First-principles data

CsLiFeS₂ (#67), P_S defect, site fraction 1/12
functional: N12
remark: doubtful: it includes the strain energy of another functional's geometry
ΔE_sub: 1.7 eV

1T-hafnium disulphide (#164), Rh_Hf defect, site fraction 1/9
functional: HSE06+D3(BJ)
ΔE_sub: 4.9 eV

BaS₃ (barium trisulfide) (#41), (100) face, 10.3 Å slab
functional: r2SCAN
γ_surf: 0.3 J/m²

Ti₂NiAs (#11)
functional: PBEsol
formation energy per atom: -0.7 eV per atom

Pt₅Ge₂ (#15)
functional: PBEsol
N(E) within ~0.4 eV of EF: 0.497 states/eV per atom
Hill-averaged shear modulus GH: 52.29 GPa
Hill Young's modulus EH: 143.9 GPa
Poisson's ratio νH in the Hill approximation: 0.377
longitudinal sound velocity vl (polycrystalline): 3.970 km/s
transverse elastic wave velocity in the polycrystal: 1.767 km/s

HfTi₂MoN₄(112̄0) slab (#164), 4.4 Å slab
functional: HSE06
remark: doubtful: it includes the strain energy of another functional's geometry
γ_surf: 2.6 J/m²

Mg₃Au₁₂In (#123), Ga_Au defect (site 4 of 5), site fraction 1/24
functional: MACE-MPA-0 (machine-learned potential)
ΔE_sub: 0.1 eV

InSbO₃ (#160), Pb_Sb defect, site fraction 1/7
functional: HSE06
computed largest energy gap near the Fermi level: 2.811 eV
computed gap between the highest occupied and lowest unoccupied levels: 1.211 eV
net μ_spin per cell: 1 μ_B
largest single-site spin moment (m_max): 0.150 μ_B